DFT results

Formula & Symmetry & Case & Functional & Remark & Result \\
\hline
Au3Ni13 & No. 38 & Pt_{Au} defect (next to 2 Au and 10 Ni), 1-in-6 replacement & DFT-PBEsol & - & D(E) averaged from about 0.4 eV below to about 0.4 eV above E_F 1.488 states/eV per atom; net μ_spin per cell 15.95 Bohr magnetons; maximum spin magnetic moment on a single atom 0.692 Bohr magnetons \\
Mo3Ta & No. 123 & neutral Ta_{Mo} defect (site 2 of 4), simulation box of 32 atoms & DFT-PBEsol & - & D(E) averaged from about 0.4 eV below to about 0.4 eV above E_F 0.509 states/eV per atom \\
θ-CuAl2 & - & Na_{Al} defect, Na doping level: 25% & DFT-r2SCAN & - & D(E) averaged from about 0.4 eV below to about 0.4 eV above E_F 0.310 states/eV per atom \\
PtCo2Te4 & No. 141 & - & DFT-PBEsol & - & D(E) averaged from about 0.4 eV below to about 0.4 eV above E_F 0.427 states/eV per atom \\
Tl5Te3 & No. 140 & neutral Va_{Tl} defect (6-fold site), simulation box of 32 atoms & DFT-PBEsol & - & D(E) averaged from about 0.4 eV below to about 0.4 eV above E_F 0.442 states/eV per atom \\
RhNbAs2 & No. 62 & - & DFT (LDA) & - & D(E) averaged from about 0.4 eV below to about 0.4 eV above E_F 0.482 states/eV per atom \\
SnGa6Pd8Ge & No. 146 & - & DFT-r2SCAN & - & D(E) averaged from about 0.4 eV below to about 0.4 eV above E_F 0.204 states/eV per atom; ΔH_mix relative to Pd4Ga3Ge (R3) and Pd4Ga3Sn (R3) 1.070 meV/atom \\
Mo4Ta3Ti & No. 123 & - & r2SCAN+SOC & - & D(E) averaged from about 0.4 eV below to about 0.4 eV above E_F 0.989 states/eV per atom \\
Zr5Hf3N8 & No. 166 & Ta_{Zr} defect (site 3 of 3), 1-in-10 replacement & r2SCAN+SOC & - & D(E) averaged from about 0.4 eV below to about 0.4 eV above E_F 0.302 states/eV per atom \\
AuPd14Mn & No. 123 & neutral Au_{Pd} defect (site 3 of 5), simulation box of 32 atoms & DFT-r2SCAN & - & D(E) averaged from about 0.4 eV below to about 0.4 eV above E_F 1.151 states/eV per atom; spin polarization ratio near the Fermi energy -20.96 %; net μ_spin per cell 16.76 Bohr magnetons; maximum spin magnetic moment on a single atom 4.321 Bohr magnetons \\
Au4Ba3 & No. 148 & neutral Va_{Ba} defect, simulation box of 28 atoms & DFT-r2SCAN & - & D(E) averaged from about 0.4 eV below to about 0.4 eV above E_F 0.471 states/eV per atom \\
In5Sn2Bi4 & P2/m & neutral In vacancy (site 2 of 3), 33-atom cell & PBEsol+D3(BJ) & doubtful & D(E) averaged from about 0.4 eV below to about 0.4 eV above E_F 0.489 states/eV per atom \\
AlGaInSb3 & No. 38 & Zn_{Al} defect, 1-in-4 replacement & HSE12 & - & D(E) averaged from about 0.4 eV below to about 0.4 eV above E_F 0.256 states/eV per atom \\
Pd5ZnP & P4/mmm & neutral Pd interstitial, 28-atom cell & r2SCAN+rVV10 & - & D(E) averaged from about 0.4 eV below to about 0.4 eV above E_F 0.372 states/eV per atom \\
RuIr6Ni & P4/mmm & - & DFT-HSE06 & - & D(E) averaged from about 0.4 eV below to about 0.4 eV above E_F 0.748 states/eV per atom \\
SnTi2 & No. 194 & Y_{Sn} defect, 1-in-12 replacement & optB86b-vdW & doubtful: the average over energy may be far from the value at the Fermi level itself, and can even change the other way & D(E) averaged from about 0.4 eV below to about 0.4 eV above E_F 1.039 states/eV per atom \\
Al2HfMg & No. 123 & neutral Va_{Mg} defect, simulation box of 32 atoms & mBEEF & - & D(E) averaged from about 0.4 eV below to about 0.4 eV above E_F 0.316 states/eV per atom \\
Ir3Si & No. 140 & Cd_{Ir} defect (12-fold site), Cd doping level: 4.17% & HSE12s & - & D(E) averaged from about 0.4 eV below to about 0.4 eV above E_F 0.340 states/eV per atom \\
InNi4Zr & No. 216 & - & DFT (LDA) & - & D(E) averaged from about 0.4 eV below to about 0.4 eV above E_F 0.848 states/eV per atom \\
Bi2In5Te & No. 42 & neutral Va_{Bi} defect, simulation box of 32 atoms & BEEF-vdW & - & D(E) averaged from about 0.4 eV below to about 0.4 eV above E_F 0.441 states/eV per atom \\
Al8Mn4ScHf & No. 123 & - & rVV10 & - & D(E) averaged from about 0.4 eV below to about 0.4 eV above E_F 0.706 states/eV per atom; spin polarization ratio near the Fermi energy 6.94 %; Hill-averaged shear modulus G_H 75.75 GPa; modulus of elasticity (Hill average) 186.7 GPa; maximum phonon frequency at Γ (simulation cell) 399.9 cm^-1; maximum spin magnetic moment on a single atom 2.053 Bohr magnetons \\
CsCl-type PdYb & - & - & DFT-r2SCAN & doubtful: the average over energy may be far from the value at the Fermi level itself, and can even change the other way & D(E) averaged from about 0.4 eV below to about 0.4 eV above E_F 8.647 states/eV per atom \\
Ti5NbSi6 & No. 71 & As_{Si} defect (site 1 of 3), 1-in-12 replacement & DFT-HSE06 & - & D(E) averaged from about 0.4 eV below to about 0.4 eV above E_F 0.398 states/eV per atom \\
Ga3Co4Ge & No. 146 & - & r2SCAN+rVV10 & - & D(E) averaged from about 0.4 eV below to about 0.4 eV above E_F 0.655 states/eV per atom; spin polarization ratio near the Fermi energy -54.02 %; maximum spin magnetic moment on a single atom 1.000 Bohr magnetons \\
PdMg4Ba & No. 51 & - & r2SCAN+SOC & - & D(E) averaged from about 0.4 eV below to about 0.4 eV above E_F 0.567 states/eV per atom \\
Ag5InSn & C2/c & Hg substituting for In, 1 in 4 & revTPSS & - & D(E) averaged from about 0.4 eV below to about 0.4 eV above E_F 0.262 states/eV per atom \\
Ru3IrNiAl5 & P4mm & Pt substituting for Ni, 1 in 4 & DFT-HSE06 & - & D(E) averaged from about 0.4 eV below to about 0.4 eV above E_F 0.290 states/eV per atom \\
PtRuHfSi2 & No. 119 & - & DFT-PBEsol & - & D(E) averaged from about 0.4 eV below to about 0.4 eV above E_F 0.361 states/eV per atom \\
WVN2 & No. 156 & neutral Va_{W} defect (site 3 of 3), simulation box of 48 atoms & DFT-HSE06 & - & D(E) averaged from about 0.4 eV below to about 0.4 eV above E_F 0.269 states/eV per atom \\
Al4Ni2CoIr & No. 107 & neutral Al_{Ir} defect, simulation box of 32 atoms & DFT-r2SCAN & - & D(E) averaged from about 0.4 eV below to about 0.4 eV above E_F 0.459 states/eV per atom \\
Al3RhMg2 & No. 194 & - & DFT-PBEsol & - & D(E) averaged from about 0.4 eV below to about 0.4 eV above E_F 0.401 states/eV per atom \\
Al9AgCu5 & No. 5 & - & DFT-PBEsol & - & D(E) averaged from about 0.4 eV below to about 0.4 eV above E_F 0.310 states/eV per atom; ΔH_mix relative to Ag2Al3 (Immm) and Cu2Al3 (Immm) 10.08 meV/atom \\